Compound	Symmetry	Functional	Result
MgZn2IrO6	#146	r²SCAN	hole effective mass mh* in the (001) plane 2.6 m_e; hole effective mass along c 2.3 m_e
SrMnF4	#88	r2SCAN+U	ΔEf -3.57 eV per atom
YbNi2Ge2	I4/mmm	r²SCAN	stiffness coefficient c11 184 GPa; stiffness coefficient c12 58.6 GPa; stiffness coefficient c13 88.3 GPa; stiffness coefficient c33 172 GPa; stiffness coefficient c44 53.1 GPa; stiffness coefficient c66 34.1 GPa
Ni6Pt2Ge	#12	HSE	computed energy band gap 0.00 eV
Cu6SnWSe8	#216	r²SCAN	average volume per atom 22.5 Å³ per atom
Nb5Pt4Cu	P4/mmm	r²SCAN	closest Nb–Cu contact distance 2.75 Å; nearest-neighbour spacing d(Nb–Nb) 2.80 Å; nearest-neighbour spacing d(Pt–Pt) 2.80 Å
SrIrSbO6	#163	r²SCAN	bulk modulus K 102 GPa
Pd7SnAs2	#139	r²SCAN	palladium 4d occupation number per atom 9.2; normalized first moment of the occupied Pd 4d projected density of states about EF -3.33 eV; tin 5s occupation number per atom 1.4; normalized first moment of the occupied Sn 5s projected density of states about EF -8.10 eV; tin 5p occupation number per atom 2.5; normalized first moment of the occupied Sn 5p projected density of states about EF -4.23 eV
AcCuSb2	#129	r2SCAN+rVV10	actinium 6d occupation number per atom 2.3; actinium 5f occupation number per atom 0.5; normalized first moment of the occupied Ac 5f projected density of states about EF -3.19 eV; copper 3d occupation number per atom 9.8; normalized first moment of the occupied Cu 3d projected density of states about EF -2.93 eV; antimony 5s occupation number per atom 1.5
ordered BaBr1.5Cl0.5	#224	HSE	computed energy band gap 5.97 eV
Mg2PtGe	#194	r²SCAN	imaginary dielectric function ε2 (interband only) at 3 eV 11; imaginary dielectric function ε2 (interband only) at 5 eV 7.9
Pd2CuZn5	#139	r²SCAN	mean Bader charge on palladium atoms -0.55 e; mean Bader charge on copper atoms -0.16 e; mean Bader charge on zinc atoms 0.25 e